First-principles data

r²SCAN+rVV10 run on lone cobalt atom on copper (111) carrying 25% of a monolayer of carbon (remark: this method missed its lab check on metal adatoms; the adatom is metastable, as it's lower once it enters or rearranges the surface; functionals disagree on its spin; the added element's arrangement is assumed) finished: adsorption energy referenced to the isolated gas-phase atom (negative if bound) = -5.896 eV
HSE06 (partly with r²SCAN force constants) + T-matrix run on corundum-type gallium(III) oxide, substitutional La on the Ga site, neutral charge state, relaxed off-site La configuration (remark: not checked against measurements; the change in the bonds probably reaches beyond the atoms calculated) finished: minimum resonant phonon-scattering frequency, sharp or broad, from the phase shifts δ(ω) = 2.7 THz
r²SCAN+rVV10 run on layered hexagonal (held flat) AlN with Be on 8.33% of the cation sites and Si on 8.33% of the cation sites, stress-free, one quasi-random Al40Be4Si4N48 cell finished: cell volume normalized per cation site = 18.89 Å3, c/a ratio = 1.286
LAK on r²SCAN geometries run on amorphous indium gallium oxide with an atomic In:Ga ratio of 1:1, O atom (bonded to 2 In and 2 Ga at 1.84 to 2.53 Å), quenched structure 7, no defects (remark: such values missed their lab check; a learned potential made the glass) finished: electric quadrupole coupling constant C_Q of the O-17 nucleus = -3.51 MHz
hybrid DFT (HSE06) run on Ga vacancy near the interface of SiO2 on polar Al0.25Ga0.75N, 0.8 Å into the Al0.25Ga0.75N from interface 1, the metal face, (0001), of Al0.25Ga0.75N against SiO2, at a site bonded to 3 N + 1 O (remark: one site in one model; includes a wider rearrangement of the stack; not converged with the cell's size; this method missed its lab check) finished: Et − Ev (-2/-3), Al0.25Ga0.75N = 2.73 eV, energy from the -2/-3 defect transition level up to the Al0.25Ga0.75N CBM = 0.99 eV, (-2/-3) charge transition level above the VBM of amorphous SiO2 = 3.71 eV, energy from the -2/-3 transition level up to the amorphous SiO2 CBM = 3.77 eV
r²SCAN + one-dimensional multiphonon theory with HSE06 coupling run on monoclinic hafnia (P2_1/c), interstitial H atom paired with substitutional W on the Hf site, net magnetization 2 μB (q = -1), 1 μB (q = -2), metastable geometry for q = -2 (remark: one charge would lose its carrier to a band; from an extrapolated curve; such values missed their lab check badly, and real capture can be far faster) finished: electron capture cross-section σn at 300 K via direct multiphonon emission, defect charge q = -1 before capture = 2.2e-22 cm²
TASK on r²SCAN+rVV10 geometries run on ferroelectric Pca2_1 HfO2(111) film sandwiched between Ru(0001) electrodes under short-circuit conditions, 6 cation planes thick, hcp Ru strained to fit the film, abrupt single-domain model, polarization counted from cubic fluorite, with 1/2 N added for each outermost cation at its top interface (remark: not checked against measurements; such voltages were far off in lab checks, mostly with the wrong sign) finished: (φn^top − φn^bottom)/e at zero displacement field = 0.28 V
rev-vdW-DF2 run on Ni2Al3(10-11) (Al termination) with an adlayer of N,N'-dimethylacetamidinate, 1.93 nm² cell, Me-amd: N,N'-dimethylacetamidinate (remark: not checked against measurements) finished: average formation energy ΔE_form per adsorbed species at 0.5 adsorbates/nm², with gaseous CH4, NH3 and H2 as references = 1.83 eV, average formation energy ΔE_form per adsorbed species at 1.0 adsorbates/nm², with gaseous CH4, NH3 and H2 as references = 1.85 eV, average formation energy ΔE_form per adsorbed species at 1.6 adsorbates/nm², with gaseous CH4, NH3 and H2 as references = 1.87 eV, average formation energy ΔE_form per adsorbed species at 2.1 adsorbates/nm², with gaseous CH4, NH3 and H2 as references = 1.88 eV, average formation energy ΔE_form per adsorbed species at 2.6 adsorbates/nm², with gaseous CH4, NH3 and H2 as references = 1.98 eV, average formation energy ΔE_form per adsorbed species at 3.1 adsorbates/nm², with gaseous CH4, NH3 and H2 as references = 2.08 eV
PBEsol ΔSCF on r²SCAN+rVV10 geometries run on a-Ta2O5 functionalized with OH at 4.7 groups/nm², N atom (in C8H19N2Ta; bonded to 2 C and Ta) of the adsorbed product of the step O-H* + O-Ta(NtBu)(NEt2)2* → (O)2Ta(NtBu)(NEt2)* + HNEt2 (earlier: Ta(NtBu)(NEt2)3 binds at O-H and loses NEt2 as HNEt2), adsorption density 0.79 nm⁻² (remark: its lab check passed, but had no case like this; one small patch, and a learned potential made the glass; the surface is metastable, as it has a lower form; the product may have lower forms) finished: N 1s core-level binding energy (CLBE, from the surface's pre-adsorption vacuum level, aligned to one measured peak) = 402.59 eV
HISS run on baddeleyite (zirconium dioxide), substitutional N on the O site, oxygen site having 3 zirconium neighbours, mean distance 2.09 Å, excess of spin-up over spin-down worth 1 μB at charge +2 and 0 μB at charge +1, charge +1 relaxed to a metastable form (remark: it has rearranged away from the named sites; one charge is never the lowest (negative U)) finished: mass-weighted structural difference ΔQ = (Σ mi ΔR_i²)^½ between charge states +2 and +1 = 4.05 amu^½ Å, ΔR_max between charge states +2 and +1 = 0.47 Å
rev-vdW-DF2 run on surface step SiH3CH3(ads) → CH3(ads) + SiH3(ads) on Co/Si-terminated CoSi(100) with a preadsorbed CH2CHCH2 coverage of 3.4 nm⁻², cell cross-section 1.17 nm^2 (remark: this method missed its lab check on clean surfaces' barriers; the layer rearranges into a higher form than its reference, and a lower one may exist; the clean surface's value is doubtful) finished: ETS(covered) − ETS(clean), both relative to the gas phase = 0.75 eV
LAK on r²SCAN geometries run on amorphous In-Ga-Zn oxide (In:Ga:Zn = 1:2:1), Zn atom (bonded to 4 O; 3.85 Å from the defect) at an O vacancy holding one H (charge -1; as H on metal; the missing O was bonded to 1 In, 1 Ga and 1 Zn; nearest metals Ga at 1.8 Å, Zn at 2.1 Å, In at 2.6 Å, Zn at 3.0 Å and Ga at 3.2 Å) (remark: such values missed their lab check; a learned potential made the glass; it may ionize in a larger cell; metals trap two of the electrons, and in HSE06 such forms are almost never as stable as charge +1) finished: ⁶⁷Zn NMR quadrupolar coupling parameter C_Q = 25.6 MHz
ωB97M-V//r²SCAN+rVV10 run on Hf(NMe2)4 adsorbed on amorphous Si3N4 with 4.3 F and 4.3 NH per nm², associative (non-dissociative) adsorption at 0.86 nm⁻² (remark: not checked against measurements; one small patch, and a learned potential made the glass; the surface is metastable, as it has a lower form) finished: adsorption energy, defined as E(adsorbate/surface) − E(surface) − E(free adsorbate) = -1.53 eV
harmonic transition-state theory on RPBE//rev-vdW-DF2 run on reaction HI* → H* + I* on Ir(111) precovered with 1.9 hfac per nm², 1.61 nm² cell, hfac: hexafluoroacetylacetonate (remark: the saddle is mainly another motion than the bond's breaking) finished: log10 of the forward rate constant in s⁻¹ at 200 °C = 11.5, log10 of the forward rate constant in s⁻¹ at 300 °C = 11.7, log10 of the forward rate constant in s⁻¹ at 400 °C = 11.8, log10(k_rev/s⁻¹) at 300 °C, per site at unit coverages = 0.9
rev-vdW-DF2 on r²SCAN+rVV10 geometries run on carbon-bridged OSG (SiCOH) with bridging CH2:O = 1:3 (model Si32C16O48H32), reaction Si-C + HBr → Si-Br + H-C of one molecule with one Si-C bond, single site chosen for a low-energy transition state: bond length 1.87 Å, Si under attack with 2 O and 2 C neighbors, departing C with 2 H and 2 Si neighbors and angles to the bond of 108°, 108° and 120° (remark: the same calculation in r2SCAN+rVV10 missed its lab check on reaction energies; the glass is a bond-switching model) finished: ΔEr with respect to the isolated gas molecule and the empty glass host (exothermic if < 0) = 0.05 eV
PBEsol on HSE06 geometries run on α-quartz SiO2 (P3221), Hf on Si's site next to Hf on Si's site, charge +1, spin 1/2, about C1 symmetry, nucleus: O with 1 Si at 1.61 Å and 1 Hf at 1.90 Å, 2.51 Å from the atom with the most spin finished: ¹⁷O hyperfine coupling (Axx + Ayy + Azz)/3 = -4.20 MHz, anisotropic ¹⁷O hyperfine coupling constant b (A∥ = a + 2b) = -13.3 MHz, ¹⁷O quadrupole coupling constant = -2.25 MHz, N↑ − N↓ in the atom's Voronoi cell = 0.082 electrons
rev-vdW-DF2 run on solid Cr(C10H15N)(CO)3 (C10H15N has SMILES CC(c1ccccc1)N(C)C), molecular solid, space group P212121, 4 formula units in the primitive cell (remark: this method missed its lab check on differences between like compounds; probably too high, as the crystal has no thermal expansion or disorder) finished: entropy change on sublimation at 298 K and 1 bar = 227 J/(mol K)
r²SCAN-D4/SMD//B3LYP-D4 run on Si-Ge bond breaking by OH⁻(aq) in SiGe modeled as a Si(GeH3)(OH)2-GeH3 cluster, associative pathway, 6 additional explicit waters, etchant concentration 1 mol/L (remark: this method missed its lab check; ωB97M-V's barriers for Ge and SiGe are far above those from measured etch rates) finished: Gibbs free energy of activation ΔG‡ at 25 °C for the greatest climb from the reactants or any previously reached minimum = 59.5 kJ/mol, log10 of the reaction rate per bond in 1/s from the Eyring equation at 25 °C with 1 M etchant = 2.4
HSE06 band edges on the r²SCAN+rVV10 line-up run on ferroelectric Pca2_1 ZrO2(111) film sandwiched between Ru(0001) electrodes under short-circuit conditions, 6 cation planes thick, hcp Ru strained to fit the film, abrupt single-domain model, polarization counted from cubic fluorite, with 1/2 O added for each outermost cation at its top interface, polarized away from the top interface (remark: this method missed its lab check) finished: Schottky barrier for electrons ΦBn (P away from the contact) = 2.53 eV, n-type SBH (polarization into the interface) = 2.31 eV, hole barrier Φh at the interface with negative bound polarization charge = 2.98 eV, p-type Schottky barrier with polarisation pointing towards the interface = 3.20 eV
rev-vdW-DF2 run on CH3O adsorbed on the (10-15) face of ruthenium already covered with 1.8 cyclopentadienyl ligands per square nanometer, cell cross-section 1.69 nm^2 (remark: this method missed its lab check on clean surfaces; the clean surface's cell may differ in width) finished: change in adsorption energy relative to the clean surface (positive = weaker binding) = 0.11 eV
rev-vdW-DF2 run on adsorbed O atom on the Si-terminated (111) surface of NiSi2 carrying 15.6 preadsorbed Si per nm², cell cross-section 1.15 nm^2 (remark: this method missed its lab check on clean surfaces) finished: formation energy ΔEf with respect to gaseous H2O and H2 = -0.70 eV, change in adsorption energy relative to the clean surface (positive = weaker binding) = -0.64 eV
LAK on r²SCAN+rVV10 geometries run on γ-InSe:As (R3m) with 6.25% of Se replaced by As (1.1 × 10^21 cm^-3), layered bulk, q = 0 dopants in a periodic supercell, site adjacent to 3 In on the −z side of its layer, cell fixed at the host r2SCAN+rVV10 lattice, dopant site 3m, spin-orbit coupling not included (remark: not checked against measurements; another form is close in energy, and other methods may prefer it) finished: distance of the Fermi level below the top of the valence band when as many holes are added to the undoped host's rigid bands = 0.462 eV, rigid-band density of states at the Fermi level of the undoped host at the same hole concentration = 4.1e+21 per eV per cm³
RPBE//rev-vdW-DF2 run on AlCl3 adsorbed on Al-terminated θ-CuAl2(001) precovered with 1.1 iPr-amd per nm², 1.83 nm² cell, iPr-amd: N,N'-diisopropylacetamidinate (remark: the same calculation in rev-vdW-DF2 missed its lab check on clean surfaces) finished: energy of adsorption (negative = exothermic) = -0.86 eV
r²SCAN with HSE06 band edges run on cubic gallium phosphide, substitutional Re on the Ga site, using elemental reference phases for the atomic chemical potentials (remark: not checked against measurements) finished: formation energy with the Fermi level at midgap = 2.37 eV, defect charge state q (EF at midgap) = 0.00 e